LaOBr(100) surface in P4/nmm, d_slab = 12.3 Å by hybrid DFT (HSE06) -> E_surf 0.7 J m⁻²
Sc2IrAg in P4/mmm, Pb_Ag defect, 1 out of 8 by SevenNet-0 (machine-learned potential) -> energy of substitution 0.3 eV
TiIrGe(010) surface in Pnma, d_slab = 5.9 Å by r²SCAN+rVV10 -> N(E) within ~0.2 eV of EF 0.623 states/eV per atom
TiV5Sb2 in P-4m2, Bi substituting for Sb, 1 in 8 by DFT (r2SCAN) -> lattice parameter along the a axis 4.970 Å, lattice parameter c 4.957 Å, average distance from the dopant site to its 12 nearest neighbors 2.815 Å, relative change in volume per atom 0.652 %
HfZr4C5 in C2/m, Ti_Zr defect (site 1 of 2), 1 out of 12 by DFT (PBEsol) -> N(E) within ~0.4 eV of EF 0.161 states/eV per atom
Sr4SiGe3 in Pmm2 by r²SCAN+SOC -> N(E) within ~0.4 eV of EF 0.352 states/eV per atom
Mg3RhPt2In3 in P31m, In_Pt^{0} defect, 54-site supercell, all Δμ = 0 relative to the elemental phases by hybrid DFT (HSE06) (remark: doubtful: it includes the strain energy of another functional's geometry) -> energy of formation 1.5 eV
YNi2Cu4(101) surface in I4/mmm, d_slab = 11.3 Å by mBEEF -> work function Φ 4.6 eV
MnPt2Cu6(100) surface in C2/m, d_slab = 10.5 Å by DFT (LDA) (remark: not the ground state; doubtful: it includes the strain energy of another functional's geometry) -> E_surf 2.5 J m⁻²
LiYbPb(11-20) surface in P-6m2, d_slab = 4.8 Å by DFT (r2SCAN) -> work function Φ 3.3 eV
FeCo5Al4 in P4/mmm by DFT (r2SCAN) -> elastic stiffness constant C13 192.5 GPa, elastic stiffness constant C33 236.3 GPa, elastic stiffness constant C44 156.8 GPa, maximum site-projected spin moment 3.058 Bohr magnetons, Poisson's ratio (Voigt–Reuss–Hill average) 0.318, longitudinal sound speed in the polycrystalline material 6.111 km s⁻¹
Au2AgZn4 in R-3m by HSEsol -> calculated energy gap 0.0 eV
BaMn2Ge2(100) surface in I4/mmm, d_slab = 6.0 Å by SOGGA -> N(E) within ~0.2 eV of EF 0.591 states/eV per atom, near-EF spin polarization 36.82 %, maximum site-projected spin moment 2.620 Bohr magnetons
Al6As5Sb in Pmm2, Zn_Al defect (site 1 of 4), 1 out of 12 by DFT (PBEsol) -> energy of substitution 0.9 eV
MgCd2HgTe4 in Pm, Mg_i^{0} defect, periodic cell with 32 atoms by hybrid DFT (HSE06) -> calculated largest gap near EF 1.079 eV, calculated E_gap (HOMO-LUMO) 1.079 eV
Ta2Nb2N5 in Cm by MS1 -> N(E) within ~0.4 eV of EF 0.200 states/eV per atom